* Mg2CdZnSe4 (P3m1), (11-20) surface, 8.3 Å film: HSE06 calculated band gap E$_{g}$ 3.1 eV
* HfPtSe$_{3}$Te (#8), 2D sheet, 1-layer: r²SCAN (remark: doubtful: the gap is so narrow that the bands may be crossed or inverted) calculated band gap E$_{g}$ 0.0 eV
* Pt$_{2}$AuAg$_{8}$ (#12), (100) slab, t$_{film}$ = 7.0 Å: HSE06 calculated band gap E$_{g}$ 0.0 eV
* Mg$_{2}$Cu (#70), (010) slab, t$_{film}$ = 6.7 Å: BEEF-vdW calculated band gap E$_{g}$ 0.0 eV; vs experimental value: bulk Mg2Cu (Fddd): band gap = 0 eV (metallic, no gap)
* CoPd$_{2}$Ni$_{5}$ (#12): MVS calculated band gap E$_{g}$ 0.0 eV
* InAl$_{3}$As$_{3}$Bi (#8): r²SCAN calculated band gap E$_{g}$ 0.2 eV
* ZrCd (#129), (001) slab, t$_{film}$ = 8.9 Å: HSE06 calculated band gap E$_{g}$ 0.0 eV
* CdHg$_{5}$S$_{2}$Se$_{2}$Te$_{2}$ (#5): PBEsol (remark: doubtful: it relaxed to a cell whose proportions differ from the given one's by over 8%) calculated band gap E$_{g}$ 0.0 eV